Simulation summary

## Ba3BiRu2O9 (space group C2/c), (110) surface
DFT-r2SCAN results
surface energy σ: 0.73 J/m2

## Si₃₁O₆₀(AsO₄) (space group C2, no. 5)
DFT-r2SCAN results
ΔE_f: -2.94 eV/atom

## MgSbO₃ (space group R3, no. 146)
DFT-r2SCAN results
net magnetization: 0.00 μ_B/atom

## Pt5Ge2 (space group C2/c), (010) surface
DFT-r2SCAN results
work function φ: 5.18 eV